Simulation summary

1. Ge₂SbScSe₅, nanosheet: HSE03 (remark: doubtful) CBM depth below vacuum 4.1 eV
2. WSSe, nanosheet: HSE06 hybrid DFT (remark: doubtful) CBM depth below vacuum 3.1 eV
3. PbBr2, sheet: DFT-LDA CBM depth below vacuum 4.6 eV
4. molybdenum telluride (MoTe₂), nanosheet, bilayer, 180° twist, Te on top of Te: DFT (PBE) CBM depth below vacuum 3.7 eV
5. PbBi2Te4, sheet, two layers, parallel, Te over a deeper Te: rev-vdW-DF2 CBM depth below vacuum 4.6 eV
6. tungsten sulfide (WS₂), nanosheet, 180°-twisted bilayer with S in the hollow position: PBE+D3(BJ) CBM depth below vacuum 3.9 eV
7. InSe, sheet, two layers, turned 180°, Se over Se: HSE06 hybrid DFT CBM depth below vacuum 4.2 eV
8. indium gallium sulfide (InGaS₂), nanosheet: DFT-LDA (remark: doubtful) CBM depth below vacuum 4.6 eV
9. InGaTe2, sheet, two layers, parallel, Te over a hollow: PBE+D4 (remark: doubtful) CBM depth below vacuum 4.0 eV
10. Sb₂SeTe₂, nanosheet, two monolayers in the same orientation, selenium above antimony: HSE06 hybrid DFT (remark: doubtful) CBM depth below vacuum 4.0 eV